Calculated properties

1. tetragonal BeSe (beryllium selenide) in P4/nmm: rev-vdW-DF2 softest optical mode frequency at q = 0 (negative if unstable) 129.3 cm⁻¹, mean κ_lat (T = 300 K) 26.33 W m⁻¹ K⁻¹, phonon thermal conductivity κph in the plane normal to c at room temperature 38.53 W m⁻¹ K⁻¹, lattice thermal conductivity in the c direction at room temperature 1.922 W m⁻¹ K⁻¹, mean phonon thermal conductivity κph at room temperature, excluding phonon-isotope scattering 28.89 W m⁻¹ K⁻¹
2. orthorhombic Ta2O5 (tantalum oxide) in Pmmn, P = 20 GPa: DFT-PBEsol softest optical mode frequency at q = 0 (negative if unstable) -119.0 cm⁻¹
3. monoclinic IrSnTe4 (iridium tin telluride) in C2/m, +3% strain applied along the [001] axis: PET-OMAD-S (machine-learned potential) softest optical mode frequency at q = 0 (negative if unstable) 54.36 cm⁻¹
4. tetragonal Ta-Ni compound TaNi in P4/nmm, +1.5% (001) biaxial strain: HISS softest optical mode frequency at q = 0 (negative if unstable) 148.4 cm⁻¹
5. GaSb-I, strained +1.2% in shear between [001] and [110]: rev-vdW-DF2 softest optical mode frequency at q = 0 (negative if unstable) 212.0 cm⁻¹
6. trigonal Sn3Ge2Si3 in P3m1, P = 2 GPa: DFT-PBEsol softest optical mode frequency at q = 0 (negative if unstable) 29.62 cm⁻¹
7. InAlGa2Sb4 in Amm2: DFT-PBEsol softest optical mode frequency at q = 0 (negative if unstable) 31.89 cm⁻¹
8. rhombohedral Sn4SSe3 in R-3m: DFT-r2SCAN softest optical mode frequency at q = 0 (negative if unstable) -58.41 cm⁻¹
9. triclinic MgGaAlSeSTe2 in P1, +1.5% (010) biaxial strain: DFT-r2SCAN softest optical mode frequency at q = 0 (negative if unstable) 67.65 cm⁻¹, mean clamped-ion dielectric constant 5.986, long-wavelength index of refraction (isotropic average) 2.447
10. zinc-blende HgTe, -3% (001) biaxial strain: DFT (LDA) softest optical mode frequency at q = 0 (negative if unstable) 118.4 cm⁻¹
11. hexagonal Zr-Pt-Cu-Al compound Zr3PtCu2Al3 in P-62m: MACE-MPA-0 (machine-learned potential) softest optical mode frequency at q = 0 (negative if unstable) 94.26 cm⁻¹
12. stannite-type Cu2CdSnTe4, +2.25% uniaxial deformation along [100], cell otherwise fixed: DFT-r2SCAN softest optical mode frequency at q = 0 (negative if unstable) 45.75 cm⁻¹
13. tetragonal ZrMo5C6 (zirconium molybdenum carbide) in P4/mmm: PET-MAD-S 1.6 (machine-learned potential) softest optical mode frequency at q = 0 (negative if unstable) -112.7 cm⁻¹
14. orthorhombic Sn3Ge5 (tin germanide) in Pmm2: SevenNet-l3i5 (machine-learned potential) softest optical mode frequency at q = 0 (negative if unstable) 44.39 cm⁻¹
15. rhombohedral Ba2LaTaS6 (barium lanthanum tantalum sulfide) in R-3: MACE-MPA-0+D3(BJ) (machine-learned potential) softest optical mode frequency at q = 0 (negative if unstable) 36.75 cm⁻¹
16. rhombohedral CoSnF6 (cobalt tin fluoride) in R-3: DFT-PBEsol softest optical mode frequency at q = 0 (negative if unstable) 111.0 cm⁻¹
17. rhombohedral MnZrF6 (manganese zirconium fluoride) in R-3, in the unit cell of MnVF6: PET-OMat-S (machine-learned potential) softest optical mode frequency at q = 0 (negative if unstable) 103.2 cm⁻¹
18. hexagonal AlNiP (aluminum nickel phosphide) in P-6m2: DFT-PBEsol softest optical mode frequency at q = 0 (negative if unstable) 126.6 cm⁻¹
19. Ba3In2O6 in I4/mmm: DFT-PBEsol softest optical mode frequency at q = 0 (negative if unstable) 55.80 cm⁻¹
20. rhombohedral CsOsF6 (cesium osmium fluoride) in R-3, +3% uniaxial deformation along [1-100], cell otherwise fixed: DFT-r2SCAN softest optical mode frequency at q = 0 (negative if unstable) 54.17 cm⁻¹
21. CrSi2-type TaGe2: DFT-HSE06 softest optical mode frequency at q = 0 (negative if unstable) 68.23 cm⁻¹
22. orthorhombic In3PAs2 in Cmc21: DFT-r2SCAN softest optical mode frequency at q = 0 (negative if unstable) 45.36 cm⁻¹, mean κ_lat (T = 300 K) 32.82 W m⁻¹ K⁻¹, mean phonon thermal conductivity κph at room temperature, excluding phonon-isotope scattering 32.88 W m⁻¹ K⁻¹
23. trigonal AuPbAs (gold lead arsenide) in P3m1, in the unit cell of AuSnAs: PET-OMAD-S (machine-learned potential) softest optical mode frequency at q = 0 (negative if unstable) 89.29 cm⁻¹
24. monoclinic Li2MgSnSe2Te2 in C2: DFT-PBEsol softest optical mode frequency at q = 0 (negative if unstable) 46.89 cm⁻¹